LAK with a full core hole on r²SCAN geometries predicts that an O atom (neighbours Ga at 1.84 Å (which has 4 O), Zn at 1.87 Å (4 O), Zn at 1.99 Å (4 O); 2.63 Å from the defect) at an O vacancy (charge +2; the missing O was bonded to 1 Ga and 2 Zn; nearest metals Zn at 2.1 Å, Ga at 2.5 Å, Zn at 2.5 Å, Ga at 2.6 Å and Ga at 3.7 Å) in a-GaZnO (Ga:Zn = 1:2) (1 eV broadening, energies calibrated against the measured ZnO peak) (remark: not checked against measurements; a learned potential made the glass) has an O K-edge absorption cross section at the 1st of 3 peaks of 1.11 Mb, a peak absorption cross section at the oxygen K edge (2nd peak out of 3) of 0.90 Mb and an O K-edge XANES intensity at the top of peak 3 of 3 (as a cross section) of 0.45 Mb.
LAK with a full core hole on r²SCAN geometries gives an O atom (of a hydroxyl; neighbours Ga at 1.88 Å (which has 4 O), In at 2.23 Å (6 O); H at 0.992 Å; 0.99 Å from the defect) at interstitial H (charge +1; as a hydroxyl; nearest metals Ga at 2.5 Å, Ga at 2.5 Å, In at 2.8 Å, In at 2.8 Å and Ga at 3.2 Å) in InGaZnO4 in the amorphous phase (1 eV broadening, energies calibrated against the measured ZnO peak) (remark: not checked against measurements; a learned potential made the glass; includes a lasting rearrangement of the glass) an O K-edge absorption cross section at the 1st of 3 peaks of 0.72 Mb, a peak absorption cross section at the oxygen K edge (2nd peak out of 3) of 1.43 Mb and an O K-edge XANES intensity at the top of peak 3 of 3 (as a cross section) of 0.44 Mb.
r²SCAN with half a core hole predicts that an O atom (neighbours Zn at 1.98 Å (which has 4 O), In at 2.11 Å (6 O), In at 2.18 Å (6 O), In at 2.19 Å (5 O); 2.28 Å from the defect) at an O vacancy (charge +2; the missing O was bonded to 3 In and 1 Zn; nearest metals In at 2.2 Å, In at 2.4 Å, In at 2.4 Å, Zn at 2.9 Å and Ga at 3.5 Å) in amorphous mixed oxide of indium, gallium and zinc in the atomic proportions 2:1:1 (1 eV broadening, energies calibrated against the measured ZnO peak) (remark: not checked against measurements; a learned potential made the glass; includes a lasting rearrangement of the glass) has an O K-edge absorption cross section at the 1st of 2 peaks of 1.30 Mb and a peak absorption cross section at the oxygen K edge (2nd peak out of 2) of 1.22 Mb.
LAK with a full core hole on r²SCAN geometries gives an O atom (neighbours Ga at 1.86 Å (which has 4 O), Ga at 1.89 Å (4 O), Ga at 1.98 Å (4 O); 1.81 Å from the defect) at an O vacancy (charge +2; the missing O was bonded to 3 Ga; nearest metals Ga at 1.8 Å, Ga at 2.4 Å, Ga at 2.6 Å, Ga at 2.9 Å and Ga at 3.3 Å) in a-GaZnO (Ga:Zn = 5:1) (1 eV broadening, energies calibrated against the measured ZnO peak) (remark: not checked against measurements; a learned potential made the glass; includes a lasting rearrangement of the glass) an O K-edge absorption cross section at the 1st of 2 peaks of 1.25 Mb and a peak absorption cross section at the oxygen K edge (2nd peak out of 2) of 0.43 Mb.
r²SCAN with a full core hole gives an O atom (neighbours Zn at 2.03 Å (which has 5 O), In at 2.11 Å (5 O), In at 2.16 Å (6 O), In at 2.28 Å (7 O)) in amorphous In-Ga-Zn oxide (In:Ga:Zn = 10:1:1) (defect-free, quenched sample 6, 1 eV broadening, energy scale calibrated to ZnO's measured peak) (remark: not checked against measurements; a learned potential made the glass) an O K-edge absorption cross section at the 1st of 3 peaks of 0.82 Mb, a peak absorption cross section at the oxygen K edge (2nd peak out of 3) of 0.83 Mb and an O K-edge XANES intensity at the top of peak 3 of 3 (as a cross section) of 0.48 Mb.
LAK with a full core hole on r²SCAN geometries predicts that an O atom (of a hydroxyl; neighbours Zn at 2.07 Å (which has 4 O), In at 2.12 Å (5 O); H at 0.974 Å; 0.97 Å from the defect) at interstitial H (charge +1; as a hydroxyl; nearest metals Zn at 2.4 Å, Zn at 2.5 Å, In at 2.6 Å, Ga at 2.6 Å and In at 2.7 Å) in amorphous mixed oxide of indium, gallium and zinc in the atomic proportions 1:3:2 (1 eV broadening, energies calibrated against the measured ZnO peak) (remark: not checked against measurements; a learned potential made the glass) has an O K-edge absorption cross section at the 1st of 2 peaks of 1.40 Mb and a peak absorption cross section at the oxygen K edge (2nd peak out of 2) of 1.22 Mb.
r²SCAN with half a core hole gives an O atom (neighbours Ga at 1.81 Å (which has 4 O), Zn at 1.98 Å (4 O), In at 2.06 Å (5 O)) in amorphous mixed oxide of indium, gallium and zinc in the atomic proportions 1:2:1 (non-defective cell, melt-quench realization 5, spectrum broadened by 1 eV, photon energies calibrated using the experimental ZnO peak) (remark: not checked against measurements; a learned potential made the glass) an O K-edge absorption cross section at the 1st of 2 peaks of 0.78 Mb and a peak absorption cross section at the oxygen K edge (2nd peak out of 2) of 1.22 Mb.
r²SCAN with half a core hole predicts that an O atom (neighbours Zn at 1.83 Å (which has 3 O), Zn at 2.07 Å (4 O), Zn at 2.08 Å (4 O), Zn at 2.09 Å (4 O); 2.38 Å from the defect) at an O vacancy (charge +2; the missing O was bonded to 1 In and 3 Zn; nearest metals Zn at 2.1 Å, Zn at 2.3 Å, In at 2.6 Å, Zn at 2.9 Å and Zn at 2.9 Å) in a-InZnO (In:Zn = 1:2) (1 eV broadening, energies calibrated against the measured ZnO peak) (remark: not checked against measurements; a learned potential made the glass) has an O K-edge absorption cross section at the 1st of 3 peaks of 1.04 Mb, a peak absorption cross section at the oxygen K edge (2nd peak out of 3) of 0.95 Mb and an O K-edge XANES intensity at the top of peak 3 of 3 (as a cross section) of 0.63 Mb.
r²SCAN with a full core hole gives an O atom (neighbours Zn at 1.95 Å (which has 4 O), In at 2.12 Å (4 O), In at 2.15 Å (4 O), Zn at 2.26 Å (4 O); 2.56 Å from the defect) at an O vacancy (charge 0; the missing O was bonded to 1 In, 1 Ga and 2 Zn; nearest metals Ga at 1.6 Å, Zn at 1.7 Å, In at 2.1 Å, Zn at 2.6 Å and Ga at 3.3 Å) in amorphous In-Ga-Zn oxide (In:Ga:Zn = 1:1:4) (1 eV broadening, energy scale calibrated to ZnO's measured peak) (remark: not checked against measurements; a learned potential made the glass) an O K-edge absorption cross section at the 1st of 3 peaks of 0.92 Mb, a peak absorption cross section at the oxygen K edge (2nd peak out of 3) of 1.03 Mb and an O K-edge XANES intensity at the top of peak 3 of 3 (as a cross section) of 0.54 Mb.
LAK with a full core hole on r²SCAN geometries gives an O atom (neighbours Ga at 1.91 Å (which has 4 O), Ga at 1.93 Å (5 O), In at 2.05 Å (5 O); 1.44 Å from the defect) at an O vacancy (charge +2; the missing O was bonded to 1 In and 2 Ga; nearest metals Ga at 1.7 Å, Ga at 2.0 Å, In at 2.5 Å, Ga at 3.0 Å and Ga at 3.0 Å) in a-InGaO (In:Ga = 1:2) (1 eV broadening, energies calibrated against the measured ZnO peak) (remark: not checked against measurements; a learned potential made the glass) an O K-edge absorption cross section at the 1st of 4 peaks of 1.24 Mb, a peak absorption cross section at the oxygen K edge (2nd peak out of 4) of 0.80 Mb, an O K-edge XANES intensity at the top of peak 3 of 4 (as a cross section) of 0.63 Mb and a σ_peak (O K-edge, peak 4 of 4) of 0.42 Mb.